monoclinic AlCa<sub>2</sub>GaO<sub>10</sub>Ta<sub>2</sub> [C2] / r2SCAN+D3(BJ) (remark: doubtful: it includes the strain energy of another functional's geometry) / ΔH<sub>mix</sub> relative to CaAlTaO<sub>5</sub> (C2/c) and CaGaTaO<sub>5</sub> (C2/c) 0.531 meV per atom